Computed values

When monoclinic (P21/c) HfO2 with Lu on 6.25% of the cation sites and compensating vacancies on 1.56% of the O sites (clamped to the polar phase's (111) plane at -2% biaxial strain, in its own lowest orientation, one quasi-random Hf30Lu2O63 cell) is calculated with DFT-PBEsol (remark: not checked against measurements; the monoclinic phase is strongly distorted), the mean static permittivity (at fixed strain) is 21.2, the static permittivity normal to the film (at fixed strain, with its long axis at about 55° to the film's normal, its twofold axis at about 55° to the film's normal and the normal within its acute angle) is 21.2, the mean optical permittivity is 4.90, the lowest principal static permittivity (at fixed strain) is 15.8, the middle principal static permittivity (at fixed strain) is 20.8 and the highest principal static permittivity (at fixed strain) is 27.2.
We ran DFT-HSE06 on monoclinic (P21/c) ZrO2 with Ba on 3.12% of the cation sites and W on 3.12% of the cation sites (stress-free, one quasi-random Zr30BaWO64 cell) and found that its mean static permittivity (at fixed strain) is 22.4, its lowest principal static permittivity (at fixed strain) is 17.7, its middle principal static permittivity (at fixed strain) is 22.0 and its highest principal static permittivity (at fixed strain) is 27.6.
We ran DFT-HSE06 on HfO<sub>2</sub> with the monoclinic P21/c structure and dual cation substitution by Ca (3.12%) and Mo (3.12%) (fully relaxed, single Hf<sub>30</sub>CaMoO<sub>64</sub> SQS) and found that its mean static permittivity (at fixed strain) is 17.9, its lowest principal static permittivity (at fixed strain) is 14.7, its middle principal static permittivity (at fixed strain) is 18.5 and its highest principal static permittivity (at fixed strain) is 20.4.
When Al/V co-doped tetragonal HfO<sub>2</sub> (P42/nmc) with 9.38% Al and 9.38% V on the cation sites (fully relaxed, single Hf<sub>26</sub>Al<sub>3</sub>V<sub>3</sub>O<sub>64</sub> SQS) is calculated with DFT-PBEsol (remark: the same calculation in r2SCAN+rVV10 missed its lab check; the tetragonal cell is distorted, and is tetragonal only on average), the mean static permittivity (at fixed strain) is 28.0, the lowest principal static permittivity (at fixed strain) is 18.8, the middle principal static permittivity (at fixed strain) is 26.1 and the highest principal static permittivity (at fixed strain) is 39.2.
When polar o-HfO<sub>2</sub> co-doped on the cation sublattice with Ba (6.25%) and Ta (12.5%) (fully relaxed, single Hf<sub>26</sub>Ta<sub>4</sub>Ba<sub>2</sub>O<sub>64</sub> SQS) is calculated with DFT (LDA), the mean static permittivity (at fixed strain) is 23.4, the static permittivity along the long axis a (at fixed strain) is 21.4, the static permittivity along b (at fixed strain) is 25.9 and the static permittivity along the polar axis c (at fixed strain) is 22.9.
When rocksalt MgO with 2 Al_Mg and 2 N_O per 16 f.u. (lowest arrangement found, stress-free, space group Fmmm, pseudocubic axes a ≤ b ≤ c, single domain at 0 K and fixed strain) is calculated with DFT-PBEsol (remark: the same calculation in r2SCAN+rVV10 missed its lab check; r2SCAN+rVV10 misses the rise in permittivity seen in real (Be,Mg)O films), the mean static permittivity is 12.9, the static permittivity along a is 12.8, the static permittivity along b is 12.8 and the static permittivity along c is 13.0.
When rutile TiO2 with 1 V for Ti and 1 N for O in 16 formula units (lowest arrangement found, stress-free, space group Cm, the ideal rutile cell's axes a ≤ b, single domain at 0 K and fixed strain) is calculated with DFT (LDA) (remark: the same calculation in r2SCAN+rVV10 missed its lab check; the cell is polar, so this may be a frozen ferroelectric's response; undoped rutile TiO2 comes out much too soft), the mean static permittivity is 185, the static permittivity along a is 151, the static permittivity along b is 151 and the static permittivity along c is 253.
We ran DFT-HSE06 on Ba-doped m-Hf<sub>0.75</sub>Zr<sub>0.25</sub>O<sub>2</sub> (P21/c), 6.25 cat% Ba, with 3.12% compensating O vacancies (fully relaxed, single Hf<sub>23</sub>Zr<sub>7</sub>Ba<sub>2</sub>O<sub>62</sub> SQS) and found that its mean static permittivity (at fixed strain) is 18.3, its lowest principal static permittivity (at fixed strain) is 15.8, its middle principal static permittivity (at fixed strain) is 19.5 and its highest principal static permittivity (at fixed strain) is 19.6.
We ran DFT (LDA) on baddeleyite-type (P21/c) Hf<sub>0.5</sub>Zr<sub>0.5</sub>O<sub>2</sub> with Sr substituting 3.12% of the cations, dopant-compensating vacancies on 1.56% of the O sites and additional uncompensated vacancies on 1.56% of the O sites (fully relaxed, single Zr<sub>16</sub>Hf<sub>15</sub>SrO<sub>62</sub> SQS) (remark: not checked against measurements) and found that its mean static permittivity (at fixed strain) is 18.7, its mean optical permittivity is 5.40, its lowest principal static permittivity (at fixed strain) is 15.2, its middle principal static permittivity (at fixed strain) is 19.6 and its highest principal static permittivity (at fixed strain) is 21.4.
When cation-anion co-doped m-ZrO<sub>2</sub> (P21/c), Al on 3.12% of cation sites, Cl on 1.56% of anion sites (fully relaxed, single Zr<sub>31</sub>AlO<sub>63</sub>Cl SQS) is calculated with r2SCAN+rVV10, the mean static permittivity (at fixed strain) is 19.6, the lowest principal static permittivity (at fixed strain) is 16.3, the middle principal static permittivity (at fixed strain) is 20.5 and the highest principal static permittivity (at fixed strain) is 21.9.
We ran DFT-PBEsol on La-doped m-HfO<sub>2</sub> (P21/c), 6.25 cat% La, with 1.56% compensating O vacancies (+3% biaxial strain relative to the polar phase's (111) plane, lowest-energy orientation for this phase, one Hf<sub>30</sub>La<sub>2</sub>O<sub>63</sub> SQS cell) (remark: not checked against measurements) and found that its mean static permittivity (at fixed strain) is 20.4, its static permittivity normal to the film (at fixed strain, with its long axis at about 55° to the film's normal, its twofold axis at about 55° to the film's normal and the normal within its obtuse angle) is 20.2, its mean optical permittivity is 5.06, its lowest principal static permittivity (at fixed strain) is 16.9, its middle principal static permittivity (at fixed strain) is 20.9 and its highest principal static permittivity (at fixed strain) is 23.3.
When Hf<sub>0.5</sub>Zr<sub>0.5</sub>O<sub>2</sub> with the monoclinic P21/c structure and dual cation substitution by Sc (9.38%) and P (9.38%) (fully relaxed, single Hf<sub>13</sub>Zr<sub>13</sub>Sc<sub>3</sub>P<sub>3</sub>O<sub>64</sub> SQS) is calculated with DFT-HSE06, the mean static permittivity (at fixed strain) is 18.2, the lowest principal static permittivity (at fixed strain) is 14.8, the middle principal static permittivity (at fixed strain) is 16.5 and the highest principal static permittivity (at fixed strain) is 23.3.
We ran DFT (LDA) on the tetragonal (P42/nmc) phase of HfO<sub>2</sub> doped with K on 6.25% of cation sites, with 4.69% of the O sites vacant for charge compensation (fully relaxed, single Hf<sub>30</sub>K<sub>2</sub>O<sub>61</sub> SQS) (remark: the same calculation in r2SCAN+rVV10 missed its lab check; the tetragonal cell is distorted, and is tetragonal only on average; the cell is held, and may deform if free) and found that its mean static permittivity (at fixed strain) is 28.9, its lowest principal static permittivity (at fixed strain) is 22.5, its middle principal static permittivity (at fixed strain) is 24.6 and its highest principal static permittivity (at fixed strain) is 39.5.
We ran DFT (LDA) on perovskite-phase SrHfO<sub>3</sub> with In occupying 1 of the Hf sites and F occupying 1 of the O sites in 8 formula units (lowest-energy configuration found, zero stress, space group P1, pseudocubic axes a ≤ b ≤ c, single-domain response at 0 K and constant strain) (remark: the same calculation in r2SCAN+rVV10 missed its lab check) and found that its mean static permittivity is 24.6, its static permittivity along a is 23.3, its static permittivity along b is 23.5 and its static permittivity along c is 27.1.
We ran DFT (LDA) on La/Mo co-doped tetragonal ZrO<sub>2</sub> (P42/nmc) with 12.5% La and 6.25% Mo on the cation sites (fully relaxed, single Zr<sub>26</sub>La<sub>4</sub>Mo<sub>2</sub>O<sub>64</sub> SQS) (remark: the same calculation in r2SCAN+rVV10 missed its lab check; the tetragonal cell is distorted, and is tetragonal only on average) and found that its mean static permittivity (at fixed strain) is 34.4, its lowest principal static permittivity (at fixed strain) is 28.8, its middle principal static permittivity (at fixed strain) is 34.3 and its highest principal static permittivity (at fixed strain) is 40.2.
We ran r2SCAN+rVV10 on Sc/W co-doped tetragonal Hf<sub>0.5</sub>Zr<sub>0.5</sub>O<sub>2</sub> (P42/nmc) with 12.5% Sc and 6.25% W on the cation sites (fully relaxed, single Hf<sub>13</sub>Zr<sub>13</sub>Sc<sub>4</sub>W<sub>2</sub>O<sub>64</sub> SQS) (remark: this method missed its lab check; the tetragonal cell is distorted, and is tetragonal only on average) and found that its mean static permittivity (at fixed strain) is 46.4, its lowest principal static permittivity (at fixed strain) is 19.7, its middle principal static permittivity (at fixed strain) is 46.4 and its highest principal static permittivity (at fixed strain) is 73.1.
When monoclinic (P21/c) ZrO2 with Sc on 12.5% of the cation sites and compensating vacancies on 3.12% of the O sites (clamped to the polar phase's (001) plane at -2% biaxial strain, in its own lowest orientation, one quasi-random Zr28Sc4O62 cell) is calculated with DFT (LDA) (remark: not checked against measurements), the mean static permittivity (at fixed strain) is 17.8, the static permittivity normal to the film (at fixed strain, with its long axis along the film's normal and its twofold axis in the film's plane) is 15.8, the mean optical permittivity is 5.20, the lowest principal static permittivity (at fixed strain) is 15.6, the middle principal static permittivity (at fixed strain) is 18.4 and the highest principal static permittivity (at fixed strain) is 19.3.
We ran DFT-PBEsol on perovskite SrTiO3 with 4 Ba for Sr in 8 formula units (one quasi-random cell, (110) film at -2% biaxial strain, space group Ama2, pseudocubic axes a ≤ b, single domain at 0 K and fixed strain) (remark: the same calculation in r2SCAN+rVV10 missed its lab check; for one orientation of the dopants; the cell is polar, so this may be a frozen ferroelectric's response; omits the quantum motion that keeps real SrTiO3 non-polar) and found that its mean static permittivity is 95.9, its static permittivity normal to the film is 70.2, its static permittivity along a is 75.9, its static permittivity along b is 75.9 and its static permittivity along c is 136.
We ran DFT-r2SCAN on Ge/Ti co-doped tetragonal ZrO<sub>2</sub> (P42/nmc) with 6.25% Ge and 6.25% Ti on the cation sites (fully relaxed, single Zr<sub>28</sub>Ge<sub>2</sub>Ti<sub>2</sub>O<sub>64</sub> SQS) (remark: the same calculation in r2SCAN+rVV10 missed its lab check; the tetragonal cell is distorted, and is tetragonal only on average) and found that its mean static permittivity (at fixed strain) is 42.6, its lowest principal static permittivity (at fixed strain) is 18.5, its middle principal static permittivity (at fixed strain) is 51.1 and its highest principal static permittivity (at fixed strain) is 58.2.
When polar orthorhombic (Pca21) HfO2 with Sc on 6.25% of the cation sites and P on 6.25% of the cation sites (stress-free, one quasi-random Hf28Sc2P2O64 cell) is calculated with DFT-r2SCAN, the mean static permittivity (at fixed strain) is 24.8, the static permittivity along the long axis a (at fixed strain) is 19.7, the static permittivity along b (at fixed strain) is 26.1 and the static permittivity along the polar axis c (at fixed strain) is 28.7.
When perovskite NaTaO3 ((110) film at +2% biaxial strain, space group Pna21, pseudocubic axes a ≤ b, single domain at 0 K and fixed strain) is calculated with DFT (LDA) (remark: the same calculation in r2SCAN+rVV10 missed its lab check; functionals disagree on how polar it is; the cell is polar, so this may be a frozen ferroelectric's response; the soft mode is very sensitive to the pseudopotentials), the mean static permittivity is 390, the static permittivity normal to the film is 98.1, the static permittivity along a is 117, the static permittivity along b is 117 and the static permittivity along c is 940.
When Si/Ce co-doped tetragonal HfO<sub>2</sub> (P42/nmc) with 3.12% Si and 3.12% Ce on the cation sites (fully relaxed, single Hf<sub>30</sub>SiCeO<sub>64</sub> SQS) is calculated with r2SCAN+rVV10 (remark: this method missed its lab check; the tetragonal cell is distorted, and is tetragonal only on average), the mean static permittivity (at fixed strain) is 29.5, the lowest principal static permittivity (at fixed strain) is 18.9, the middle principal static permittivity (at fixed strain) is 30.9 and the highest principal static permittivity (at fixed strain) is 38.9.
We ran DFT (LDA) on rutile TiO2 with 1 Sc for Ti and 1 Cl for O in 16 formula units (lowest arrangement found, stress-free, space group Cm, the ideal rutile cell's axes a ≤ b, single domain at 0 K and fixed strain) (remark: the same calculation in r2SCAN+rVV10 missed its lab check; the rutile cell can't hold a distortion that may lower it; the cell is polar, so this may be a frozen ferroelectric's response; undoped rutile TiO2 comes out much too soft) and found that its mean static permittivity is 123, its static permittivity along a is 101, its static permittivity along b is 101 and its static permittivity along c is 166.
We ran DFT (LDA) on a (001) TiO<sub>2</sub>/ZrO<sub>2</sub> SL (anatase) (5 and 1 cation planes in turn, stress-free, space group C2221, the ideal anatase cell's axes a ≤ b, single domain at 0 K and fixed strain) (remark: the same calculation in r2SCAN+rVV10 missed its lab check; functionals disagree on whether it's polar) and found that its mean static permittivity is 78.8, its static permittivity normal to the layers is 22.4, its static permittivity along a is 107, its static permittivity along b is 107 and its static permittivity along c is 22.4.
We ran DFT-r2SCAN on Hf<sub>0.5</sub>Zr<sub>0.5</sub>O<sub>2</sub> (polar orthorhombic Pca2₁) doped with Pr on 12.5% of the cation sublattice and charge-balanced by vacancies on 3.12% of O sites (fully relaxed, single Hf<sub>14</sub>Zr<sub>14</sub>Pr<sub>4</sub>O<sub>62</sub> SQS) and found that its mean static permittivity (at fixed strain) is 25.3, its static permittivity along the long axis a (at fixed strain) is 21.7, its static permittivity along b (at fixed strain) is 26.0 and its static permittivity along the polar axis c (at fixed strain) is 28.2.
When polar orthorhombic (Pca21) Hf0.25Zr0.75O2 with Sr on 6.25% of the cation sites and compensating vacancies on 3.12% of the O sites (stress-free, one quasi-random Zr23Hf7Sr2O62 cell) is calculated with DFT-HSE06, the mean static permittivity (at fixed strain) is 24.7, the static permittivity along the long axis a (at fixed strain) is 22.3, the static permittivity along b (at fixed strain) is 24.7 and the static permittivity along the polar axis c (at fixed strain) is 27.1.
When rutile-phase TiO<sub>2</sub> containing 2 Sc and 1 W in place of Ti atoms per 16 formula units (lowest-energy ordering found, stress-free Cm structure, ideal rutile setting with a ≤ b, clamped single-domain response at 0 K) is calculated with DFT (LDA) (remark: the same calculation in r2SCAN+rVV10 missed its lab check; the rutile cell can't hold a distortion that may lower it; functionals disagree on how polar it is; the cell is polar, so this may be a frozen ferroelectric's response; undoped rutile TiO2 comes out much too soft), the mean static permittivity is 412, the static permittivity along a is 198, the static permittivity along b is 198 and the static permittivity along c is 840.
When perovskite KNbO3 ((110) film at -2% biaxial strain, space group Amm2, pseudocubic axes a ≤ b, single domain at 0 K and fixed strain) is calculated with DFT-PBEsol (remark: the same calculation in r2SCAN+rVV10 missed its lab check; the cell is polar, so this may be a frozen ferroelectric's response), the mean static permittivity is 79.7, the static permittivity normal to the film is 28.7, the static permittivity along a is 32.2, the static permittivity along b is 32.2 and the static permittivity along c is 175.
When rutile-phase TiO<sub>2</sub> containing 1 La and 1 P in place of Ti atoms per 16 formula units (most stable configuration found, fully relaxed cell, P1 symmetry, parent rutile axes a ≤ b, monodomain response at 0 K and fixed strain) is calculated with DFT (LDA) (remark: the same calculation in r2SCAN+rVV10 missed its lab check; the rutile cell is partly reconstructed; the rutile cell can't hold a distortion that may lower it; the cell is polar, so this may be a frozen ferroelectric's response; undoped rutile TiO2 comes out much too soft), the mean static permittivity is 80.7, the static permittivity along a is 64.1, the static permittivity along b is 75.4 and the static permittivity along c is 103.
When the polar orthorhombic Pca2_1 phase of ZrO<sub>2</sub> with 12.5% of its cations replaced by Al clustered on neighbouring sites and 3.12% of its O sites vacant for charge compensation (relaxed lattice, Zr<sub>28</sub>Al<sub>4</sub>O<sub>62</sub> simulation cell) is calculated with DFT-r2SCAN, the mean static permittivity (at fixed strain) is 28.9, the static permittivity along the long axis a (at fixed strain) is 20.6, the static permittivity along b (at fixed strain) is 27.5 and the static permittivity along the polar axis c (at fixed strain) is 38.5.
We ran DFT (LDA) on GdScO<sub>3</sub> with the perovskite structure (film with 0% equibiaxial strain in the (110) plane, P-1 symmetry, axes a<sub>pc</sub> ≤ b<sub>pc</sub>, monodomain, cell fully clamped, 0 K) (remark: not checked against measurements) and found that its mean static permittivity is 24.5, its static permittivity normal to the film is 25.9, its static permittivity along a is 27.4, its static permittivity along b is 23.2 and its static permittivity along c is 23.0.
We ran DFT-HSE06 on polar orthorhombic (Pca21) Hf<sub>0.5</sub>Zr<sub>0.5</sub>O<sub>2</sub> with La on 12.5% of the cation sites and F on 6.25% of the anion sites (fully relaxed, single Hf<sub>14</sub>Zr<sub>14</sub>La<sub>4</sub>O<sub>60</sub>F<sub>4</sub> SQS) and found that its mean static permittivity (at fixed strain) is 24.2, its static permittivity along the long axis a (at fixed strain) is 20.4, its static permittivity along b (at fixed strain) is 25.0 and its static permittivity along the polar axis c (at fixed strain) is 27.1.